Computed values

Within r2SCAN+rVV10, monoclinic GeSb₃Te₆ in P2₁/m is found to have a formation energy from the elements of -0.1 eV atom⁻¹.

Within r2SCAN meta-GGA, InSb2O4Cl in P4/mmm is found to have a formation energy from the elements of -1.5 eV atom⁻¹.

Within r2SCAN meta-GGA, tetragonal Hf₃Ru₂Ir in P4/mmm is found to have a formation energy from the elements of -0.9 eV atom⁻¹.

tetragonal Ca₂MgSnN in P4/mmm was studied in r2SCAN meta-GGA, where its formation energy from the elements equals -0.8 eV atom⁻¹.

hexagonal Zr₂Sn in P6₃/mmc was studied in r2SCAN meta-GGA, where its formation energy from the elements equals -0.5 eV atom⁻¹.

triclinic Ag₂Cu₃F₈ in P1̄ was studied in r2SCAN+U, where its formation energy from the elements equals -1.6 eV atom⁻¹.

trigonal RbLiPtCl₆ in P312 was studied in r2SCAN+rVV10, where its formation energy from the elements equals -1.4 eV atom⁻¹.

trigonal MgAu₂ZnGa in P3m1 was studied in r2SCAN meta-GGA, where its formation energy from the elements equals -0.4 eV atom⁻¹.

tetragonal Mg₅AgAu₂In₂ in P4/mbm was studied in r2SCAN meta-GGA, where its formation energy from the elements equals -0.3 eV atom⁻¹.

Within r2SCAN meta-GGA, tetragonal ScMgCu₄Ga₂ in P4/mmm is found to have a formation energy from the elements of -0.2 eV atom⁻¹.

La4CoRu in P21/c was studied in r2SCAN meta-GGA, where its formation energy from the elements equals -0.1 eV atom⁻¹.

Within r2SCAN meta-GGA, monoclinic Au₈GaGe₂ in P2/m is found to have a formation energy from the elements of 0.0 eV atom⁻¹.

PtRhO4 in I41md was studied in r2SCAN meta-GGA, where its formation energy from the elements equals -0.8 eV atom⁻¹.

monoclinic LiGa₂SbO₆ in C2/c was studied in r2SCAN meta-GGA, where its formation energy from the elements equals -1.9 eV atom⁻¹.

NaCmCl4 in P-1 was studied in r2SCAN+rVV10, where its formation energy from the elements equals -2.4 eV atom⁻¹.

tetragonal Cs₂NiBrCl₆ in I4/mmm was studied in r2SCAN+U+rVV10, where its formation energy from the elements equals -1.2 eV atom⁻¹.

Fr2PuCl6 in P-3m1 was studied in r2SCAN+U, where its formation energy from the elements equals -2.2 eV atom⁻¹.

Hf6CoZn5 in Immm was studied in r2SCAN meta-GGA, where its formation energy from the elements equals -0.2 eV atom⁻¹.

La6Pt13Al4 in Im-3m was studied in r2SCAN meta-GGA, where its formation energy from the elements equals -1.2 eV atom⁻¹.

Within r2SCAN meta-GGA, hexagonal Y₃Mg₃Ir₂Pt in P6̄2m is found to have a formation energy from the elements of -0.8 eV atom⁻¹.

AgCoRhF6 in P312 was studied in r2SCAN+U, where its formation energy from the elements equals -1.9 eV atom⁻¹.

Na4Dy3PuS8 in R-3m was studied in r2SCAN meta-GGA, where its formation energy from the elements equals -2.1 eV atom⁻¹.

Within r2SCAN meta-GGA, tetragonal Cu₁₅Zn₄In in P4/mmm is found to have a formation energy from the elements of -0.1 eV atom⁻¹.

MgIrAl2 in Cmcm was studied in r2SCAN meta-GGA, where its formation energy from the elements equals -0.6 eV atom⁻¹.